Computed values

Zr3C2N (space group I4/mmm) was studied in SevenNet-l3i5 (machine-learned potential), where its lowest zone-centre optic mode frequency (negative when imaginary) equals 150.3 cm⁻¹.
Within HSE06, cooperite (platinous sulfide) is found to have a lowest zone-centre optic mode frequency (negative when imaginary) of 112.8 cm⁻¹.
Ag2HgSiTe4 (space group I-42m) was studied in SevenNet-l3i5 (machine-learned potential), where its lowest zone-centre optic mode frequency (negative when imaginary) equals 23.80 cm⁻¹.
SrPbSO6 (space group P312) was studied in PBEsol, where its lowest zone-centre optic mode frequency (negative when imaginary) equals 66.04 cm⁻¹, its mean electronic dielectric constant ε∞ equals 4.299, its isotropically averaged refractive index n(λ → ∞) equals 2.074 and its signed birefringence (nε − nω) equals -0.419.
Within Tersoff (force field), Ge5Si3 (space group Cm) (+2% biaxial strain in the (010) plane) is found to have a lowest zone-centre optic mode frequency (negative when imaginary) of 120.2 cm⁻¹.
C₇PbSi₆ (space group R3m) was studied in PBEsol, where its lowest zone-centre optic mode frequency (negative when imaginary) equals 62.50 cm⁻¹.
ZrTe2S6 (space group C2/m) (-1% biaxial strain in the (001) plane) was studied in rVV10, where its lowest zone-centre optic mode frequency (negative when imaginary) equals 10.17 cm⁻¹.
Within r2SCAN, the Rh-Cu compound RhCu₅ (space group Cmmm) (+3.6% shear strain between [100] and [001]) is found to have a lowest zone-centre optic mode frequency (negative when imaginary) of 143.1 cm⁻¹.
the tantalum selenide Ta₂Se (space group P4/nmm) was studied in HSE06+D3(BJ), where its lowest zone-centre optic mode frequency (negative when imaginary) equals 66.92 cm⁻¹.
In the lab, ThO2 (Fm-3m) at ambient pressure shows a thermal conductivity of 13 W/(m K) (300 K, density 9110 kg/m3). ThO₂ (thorium(IV) oxide) (space group Fm-3m) (at 12 GPa) was studied in PBEsol, where its lowest zone-centre optic mode frequency (negative when imaginary) equals 326.7 cm⁻¹, its direction-averaged lattice contribution to the thermal conductivity at room temperature equals 36.27 W m-1 K-1 and its Tr(κL)/3 at room temperature with zero isotopic mass variance equals 36.31 W m-1 K-1.
the magnesium copper phosphide MgCuP (space group P6₃mc) was studied in PET-OMAD-S (machine-learned potential) (remark: doubtful: it relaxed to a cell whose proportions differ from the given one's by over 8%), where its lowest zone-centre optic mode frequency (negative when imaginary) equals 76.41 cm⁻¹.
Within PBEsol+D3, the cesium rubidium potassium phosphide CsRbKP (space group F-43m) is found to have a lowest zone-centre optic mode frequency (negative when imaginary) of 72.02 cm⁻¹.
GePbSi₃ (space group R3m) was studied in r2SCAN, where its lowest zone-centre optic mode frequency (negative when imaginary) equals 35.53 cm⁻¹.
Within MACE-MPA-0 (machine-learned potential), the Al-Ga compound Al₄Ga (space group I4/m) (on the lattice of Al4Si) is found to have a lowest zone-centre optic mode frequency (negative when imaginary) of 144.5 cm⁻¹.
Mg2Co3As (space group R-3m) was studied in HSE06 (remark: doubtful: the run may have ended in a false, metastable or unconverged electronic or spin state), where its lowest zone-centre optic mode frequency (negative when imaginary) equals -260.3 cm⁻¹.
Within GFN1-xTB (tight binding), WMo3Se8 (space group P-6m2) (+0.75% uniaxial strain along [11-20]) (remark: doubtful: it relaxed to a cell whose proportions differ from the given one's by over 8%) is found to have a lowest zone-centre optic mode frequency (negative when imaginary) of 11.79 cm⁻¹.